We ran PBEsol on wurtzite-type AlN substituted with calcium on 6.25% of the cation sites and compensating nitrogen vacancies on 2.08% of the nitrogen sites (cell and ions relaxed to zero stress, single Al$_{45}$Ca$_{3}$N$_{47}$ SQS cell) and found that its ε$_{⊥}$^S (static, E ⊥ c) is 8.92 and its c-axis static dielectric constant, strain-clamped is 11.95.
We ran RPBE on rescaled r2SCAN geometries on an isolated 0.47 nm thick (100) slab of Mo [Im$\bar{3}$m, #229] (number of atomic layers N = 3) (remark: this method missed its lab check on elements' work functions) and found that its WF is 3.75 eV.
We ran r²SCAN on interstitial O in PdSi [Pnma] (remark: not checked against measurements) and found that its relative formation energy of O (most stable site = 0) under extreme Pd-rich conditions, at which a native defect forms at no energy cost is 0.86 eV, its relative formation energy of O (most stable site = 0) under extreme Si-rich conditions, at which a native defect forms at no energy cost is 2.02 eV and its E$_{f}$ − E$_{f}$,min for O sites at mid-range chemical potentials is 1.27 eV.
We ran HSE06 on the Mn$_\text{Zn}$ defect in wurtzite ZnO (charge +2, spin 3/2, about Cs symmetry, nucleus: Mn with 4 O at 1.77 to 1.82 Å, part of the defect and with the most spin) (remark: transition-metal guests' couplings missed their lab check; the orbital term is left out, and may be large) and found that its principal value of A(⁵⁵Mn) with the smallest absolute value is -80.3 MHz, its manganese-55 hyperfine tensor eigenvalue with the second-largest absolute value is -83.1 MHz, its ⁵⁵Mn principal hyperfine coupling constant (largest in magnitude) is -164 MHz and its ⁵⁵Mn A$_{iso}$ (core-polarisation contribution) is -236 MHz.
We ran r²SCAN on F on O's site in amorphous Ga-Zn oxide (Ga:Zn = 5:1) (charge +1, as a fluoride ion, with F bonded to Ga at 1.94 Å, Ga at 1.95 Å, Ga at 2.32 Å) (remark: a learned potential made the glass) and found that its highest harmonic frequency from a partial Hessian of the defect atoms only is 407 cm^-1 and its q$_{Bader}$ of that F is -0.78 e.
We ran r2SCAN ΔSCF on an O atom (neighbours Ga at 1.84 Å (which has 4 O), In at 2.11 Å (5 O), In at 2.16 Å (5 O)) in non-crystalline In–Ga–Zn oxide with [In]:[Ga]:[Zn] = 2:2:1 (pristine structure from quench run 4) (remark: not checked against measurements; a learned potential made the glass) and found that its ΔBE(O 1s) relative to the O mean in the defect-free film is -0.14 eV.
We ran LAK on r2SCAN geometries on a Zn atom (neighbours O at 1.91, 1.97, 1.97 and 2.07 Å; nearest metal Zn at 2.78 Å; 2.85 Å from the defect) at interstitial H (charge 0; as H on metal; nearest metals Zn at 1.7 Å, In at 2.0 Å, Zn at 2.8 Å, Zn at 2.9 Å and Zn at 3.0 Å) in amorphous In-Ga-Zn oxide (In:Ga:Zn = 2:1:3) (remark: a learned potential made the glass; the structure isn't a minimum in HSE06; the isotropic part lacks core polarization; this form is never the stable one in HSE06) and found that its A$_{iso}$(⁶⁷Zn) is -6.7 MHz, its smallest-magnitude principal value of the ⁶⁷Zn hyperfine tensor is -6.4 MHz, its intermediate-magnitude ⁶⁷Zn A-tensor principal component is -6.5 MHz and its ⁶⁷Zn hyperfine coupling A$_{zz}$ (largest-magnitude principal value) is -7.2 MHz.
When an unsupported 12-cation-layer (101) slab cleaved from ferroelectric o-Hf$_{0.5}$Zr$_{0.5}$O$_{2}$ (Pca21) (polarization along the c axis, alternating Hf/Zr layers, OH⁻ added to the positive side and H⁺ to the negative side, 1 of each per 37 Å² surface cell) is calculated with r2SCAN+rVV10 (remark: not checked against measurements), the expansion (+) or contraction (−) of the 1–2 cation layer spacing relative to bulk (numbering starts at the face the polarization points toward) is -9.3 %, the expansion (+) or contraction (−) of the 2–3 cation layer spacing relative to bulk (numbering starts at the face the polarization points toward) is 1.1 %, the expansion (+) or contraction (−) of the 3–4 cation layer spacing relative to bulk (numbering starts at the face the polarization points toward) is 0.6 %, the expansion (+) or contraction (−) of the 4–5 cation layer spacing relative to bulk (numbering starts at the face the polarization points toward) is -0.5 %, the expansion (+) or contraction (−) of the 5–6 cation layer spacing relative to bulk (numbering starts at the face the polarization points toward) is -0.4 % and the expansion (+) or contraction (−) of the 6–7 cation layer spacing relative to bulk (numbering starts at the face the polarization points toward) is 0.1 %.